DFT results

SevenNet-l3i5 (machine-learned potential) predicts that SrLaAuSTe₂ [Cmcm, no. 63] has a formation energy of -1.37 eV/atom. r²SCAN predicts that Cs2InCrCl6 [Fm-3m] (remark: not the ground state) has a formation energy of -1.78 eV/atom. r²SCAN gives the nickel zinc germanide Ni₄Zn₃Ge [I4/mmm, no. 139] a formation energy of -0.24 eV/atom. optB88-vdW predicts that Pd₂TeSeO₆ [Cm, no. 8] has a formation energy of -0.82 eV/atom. r²SCAN gives the calcium nickel oxide Ca₂NiO₄ [Fd3̄m, no. 227] a formation energy of -1.98 eV/atom. PET-OMAD-S (machine-learned potential) gives intermetallic Y₃ZnAg₂ [P3̄m1, no. 164] a formation energy of -0.35 eV/atom. rSCAN gives In₃Ga₅Al₂As₂Sb₈ [Pm, no. 6] (remark: doubtful: it includes the strain energy of another functional's geometry) a formation energy of -0.24 eV/atom. r²SCAN predicts that intermetallic W₄Pt₅Cu [P4/mmm, no. 123] has a formation energy of -0.20 eV/atom. MS-B86bl predicts that FeZn2Al4Ga2 [Amm2] (remark: doubtful: it includes the strain energy of another functional's geometry) has a formation energy of -0.06 eV/atom. MACE-MPA-0 (machine-learned potential) gives intermetallic MnPt₂Ni₉ [P3̄m1, no. 164] a formation energy of -0.08 eV/atom. PET-OMat-S (machine-learned potential) gives intermetallic La₄RuIr [Cmmm, no. 65] a formation energy of -0.43 eV/atom. GGA-PBEsol gives intermetallic SrLa₅In₄ [P4/mmm, no. 123] a formation energy of -0.38 eV/atom.